Simulation summary

When gadolinium titanium niobate [P21/c, No. 14] is calculated with HSE06 hybrid DFT, the energy of formation is -3.2 eV/atom.
We ran r2SCAN+rVV10 on CsSn7Se8S6 [P-3, No. 147] and found that its energy of formation is -0.5 eV/atom.
When PdTi4Te8 [C2/m, No. 12] is calculated with r2SCAN meta-GGA, the energy of formation is -0.8 eV/atom.
We ran r2SCAN+rVV10 on Li2ThI6 [P321, No. 150] and found that its energy of formation is -1.4 eV/atom.